DFT results

r2SCAN+rVV10 predicts that KGdGeS4 (P21) has an avg. on-site spring constant k of K of 25 N/m, an avg. on-site spring constant k of Gd of 122 N/m, an avg. on-site spring constant k of Ge of 285 N/m and an avg. on-site spring constant k of S of 127 N/m. DFT (r2SCAN) predicts that 6H-perovskite Ba3MgRu2O9 has an avg. on-site spring constant k of Ba of 93 N/m, an avg. on-site spring constant k of Mg of 142 N/m, an avg. on-site spring constant k of Ru of 579 N/m and an avg. on-site spring constant k of O of 180 N/m. r2SCAN+U predicts that Bi1 Fe1 O6 Sb1 (P312, No. 149) has an avg. on-site spring constant k of Bi of 171 N/m, an avg. on-site spring constant k of Fe of 256 N/m, an avg. on-site spring constant k of Sb of 507 N/m and an avg. on-site spring constant k of O of 172 N/m. r2SCAN+rVV10 gives thorium nitride bromide (P4/nmm, No. 129) an avg. on-site spring constant k of Th of 266 N/m, an avg. on-site spring constant k of N of 200 N/m and an avg. on-site spring constant k of Br of 58 N/m. r2SCAN+U gives Cr1 Fe1 O3 (R-3, No. 148) an avg. on-site spring constant k of Fe of 235 N/m, an avg. on-site spring constant k of Cr of 361 N/m and an avg. on-site spring constant k of O of 222 N/m. DFT (r2SCAN) gives Mg3 O4 Zn1 (Cmmm, No. 65) an avg. on-site spring constant k of Mg of 185 N/m, an avg. on-site spring constant k of Zn of 149 N/m and an avg. on-site spring constant k of O of 186 N/m. r2SCAN+rVV10 predicts that RbCeS2 (R-3m) has an avg. on-site spring constant k of Rb of 36 N/m, an avg. on-site spring constant k of Ce of 129 N/m and an avg. on-site spring constant k of S of 78 N/m. r2SCAN+rVV10 predicts that In1 Si1 Te1 (R-3m, No. 166) has an avg. on-site spring constant k of In of 133 N/m, an avg. on-site spring constant k of Si of 159 N/m and an avg. on-site spring constant k of Te of 111 N/m. DFT (r2SCAN) gives BaIn4 (I4/mmm) an avg. on-site spring constant k of Ba of 36 N/m and an avg. on-site spring constant k of In of 70 N/m. DFT (r2SCAN) predicts that orthorhombic antiperovskite Ca3GeO (Pnma, No. 62) has an avg. on-site spring constant k of Ca of 95 N/m, an avg. on-site spring constant k of Ge of 66 N/m and an avg. on-site spring constant k of O of 119 N/m. DFT (r2SCAN) predicts that Al4 Ba6 O15 Sc2 (P2/c, No. 13) has an avg. on-site spring constant k of Ba of 115 N/m, an avg. on-site spring constant k of Sc of 227 N/m, an avg. on-site spring constant k of Al of 445 N/m and an avg. on-site spring constant k of O of 192 N/m. r2SCAN+U predicts that ZnMnF4 (P21/c) has an avg. on-site spring constant k of Zn of 170 N/m, an avg. on-site spring constant k of Mn of 167 N/m and an avg. on-site spring constant k of F of 100 N/m. DFT (r2SCAN) predicts that P1 Ru1 Ti1 (P-62m, No. 189) has an avg. on-site spring constant k of Ti of 127 N/m, an avg. on-site spring constant k of Ru of 216 N/m and an avg. on-site spring constant k of P of 214 N/m. DFT (r2SCAN) predicts that Si1 Ti2 (I4/mcm, No. 140) has an avg. on-site spring constant k of Ti of 166 N/m and an avg. on-site spring constant k of Si of 202 N/m. DFT (r2SCAN) predicts that Al1 Bi1 Cr1 O6 (P42nm, No. 102) has an avg. on-site spring constant k of Bi of 434 N/m, an avg. on-site spring constant k of Al of 245 N/m, an avg. on-site spring constant k of Cr of 378 N/m and an avg. on-site spring constant k of O of 221 N/m. DFT (r2SCAN) gives Co2 Ge4 Y3 (C2/m, No. 12) an avg. on-site spring constant k of Y of 119 N/m, an avg. on-site spring constant k of Co of 131 N/m and an avg. on-site spring constant k of Ge of 127 N/m. r2SCAN+rVV10 predicts that Ag1 Te3 (Im-3m, No. 229) has an avg. on-site spring constant k of Ag of 26 N/m and an avg. on-site spring constant k of Te of 73 N/m. DFT (r2SCAN) gives MgPd3O6 (Cmmm) an avg. on-site spring constant k of Mg of 91 N/m, an avg. on-site spring constant k of Pd of 511 N/m and an avg. on-site spring constant k of O of 258 N/m. DFT (r2SCAN) predicts that B2 Mn5 Si1 (I4/mcm, No. 140) has an avg. on-site spring constant k of Mn of 218 N/m, an avg. on-site spring constant k of Si of 239 N/m and an avg. on-site spring constant k of B of 189 N/m. r2SCAN+rVV10 gives F2 O6 P2 Zr1 (P-3m1, No. 164) an avg. on-site spring constant k of Zr of 413 N/m, an avg. on-site spring constant k of P of 1078 N/m, an avg. on-site spring constant k of O of 378 N/m and an avg. on-site spring constant k of F of 249 N/m. r2SCAN+rVV10 predicts that Pt1 Se4 (P21/c, No. 14) has an avg. on-site spring constant k of Pt of 250 N/m and an avg. on-site spring constant k of Se of 133 N/m. DFT (r2SCAN) gives Ta3AlC2 (P63/mmc) an avg. on-site spring constant k of Ta of 311 N/m, an avg. on-site spring constant k of Al of 116 N/m and an avg. on-site spring constant k of C of 299 N/m. r2SCAN+rVV10 gives C9H6N12S4Zn4 (R3m, No. 160) an avg. on-site spring constant k of Zn of 169 N/m, an avg. on-site spring constant k of C of 845 N/m, an avg. on-site spring constant k of N of 649 N/m, an avg. on-site spring constant k of H of 234 N/m and an avg. on-site spring constant k of S of 215 N/m. r2SCAN+rVV10 gives Ba4Se3S (R-3m) an avg. on-site spring constant k of Ba of 69 N/m, an avg. on-site spring constant k of Se of 60 N/m and an avg. on-site spring constant k of S of 56 N/m. DFT (r2SCAN) predicts that A15 Nb3Ir has an avg. on-site spring constant k of Nb of 200 N/m and an avg. on-site spring constant k of Ir of 160 N/m. r2SCAN+rVV10 predicts that gallium(II) sulfide (P-6m2, No. 187) has an avg. on-site spring constant k of Ga of 172 N/m and an avg. on-site spring constant k of S of 152 N/m. DFT (r2SCAN) gives In2 P4 Si1 Sn1 (Fmm2, No. 42) an avg. on-site spring constant k of In of 119 N/m, an avg. on-site spring constant k of Sn of 95 N/m, an avg. on-site spring constant k of Si of 225 N/m and an avg. on-site spring constant k of P of 157 N/m. DFT (r2SCAN) predicts that orthorhombic silver indium sulfide has an avg. on-site spring constant k of Ag of 43 N/m, an avg. on-site spring constant k of In of 156 N/m and an avg. on-site spring constant k of S of 127 N/m. r2SCAN+rVV10 predicts that CuCrP2Se6 (C2) (remark: At 298 K the displacement of Cu is too large for harmonic theory to hold) has an avg. on-site spring constant k of Cu of 7 N/m, an avg. on-site spring constant k of Cr of 158 N/m, an avg. on-site spring constant k of P of 287 N/m and an avg. on-site spring constant k of Se of 124 N/m. r2SCAN+U+rVV10 predicts that Fe(H2PO4)2·2H2O (P21/c, No. 14) has an avg. on-site spring constant k of Fe of 164 N/m, an avg. on-site spring constant k of H of 225 N/m, an avg. on-site spring constant k of P of 1052 N/m and an avg. on-site spring constant k of O of 441 N/m. DFT (r2SCAN) gives K1 P2 S6 Sm1 (P21, No. 4) an avg. on-site spring constant k of K of 25 N/m, an avg. on-site spring constant k of Sm of 117 N/m, an avg. on-site spring constant k of P of 391 N/m and an avg. on-site spring constant k of S of 150 N/m. DFT (r2SCAN) gives CaZn3O4 (Cm) an avg. on-site spring constant k of Ca of 212 N/m, an avg. on-site spring constant k of Zn of 156 N/m and an avg. on-site spring constant k of O of 181 N/m.